Formula, Space group, Method, Polycrystalline shear wave velocity [km/s], Debye temperature ΘD from the average sound velocity [K]
Be4FeGe, F-43m, r2SCAN, 4.327, 694.6
Al4 Co2 Fe1, "I4/mmm, #139", PBEsol, 4.438, 627.4